Calculated properties

A neutral W vacancy in 2H-WSe2 [P63/mmc] (24-atom cell) was studied in PBE+D3(BJ), where its mean outward displacement of first-shell atoms from the defect site equals -0.038 Å and its max. displacement of host atoms equals 0.050 Å.
Within r2SCAN, a neutral selenium antisite on the sulfur site (site 2 of 2) in Zn₂SSe [R3m] (32-atom supercell) is found to have a mean outward displacement of first-shell atoms from the defect site of 0.078 Å and a max. displacement of host atoms of 0.104 Å.